Calculated properties

With DFT (PBEsol), we obtain for a sheet of CaHBr an ionization potential (IP) of 6.75 eV.
Calculations on copper aluminum gallium oxide (Cu2AlGaO4) [P-3m1, trigonal] with DFT (PBE) yield a mean atomic volume of 10.8 Å^3/atom.
With r²SCAN+rVV10, we obtain for scandium aluminum gallium nitride (Sc2AlGaN4) [P-1, triclinic] (P-1 ordered phase, 60% dissimilar pairs) a computed band gap E_g of 1.45 eV.
With DFT-LDA, we obtain for titanium molybdenum nitride (TiMoN2) [P-6, hexagonal] (remark: doubtful) a density of states within about 0.4 eV of the Fermi energy of 0.241 states/eV per atom.
With DFT (PBEsol), we obtain for Zr4CdAlC2 [P-6m2] (remark: doubtful: it includes the strain energy of another functional's geometry) an E_form of -0.65 eV per atom.
With revPBE, we obtain for TiSiC2 [P3m1] (-1.5% biaxial strain in the (11-20) plane, other dimensions held) a computed band gap E_g of 0.45 eV.
With DFT (PBE), we obtain for magnesium mercury telluride (MgHgTe2) [P3m1, trigonal] (remark: without LO-TO splitting) a top zone-centre optical mode of 230 1/cm.
Calculations on tantalum tungsten vanadium phosphide (Ta2WVP4) [P3m1, trigonal] with DFT (r2SCAN) yield a density of states within about 0.2 eV of the Fermi energy of 0.307 states/eV per atom.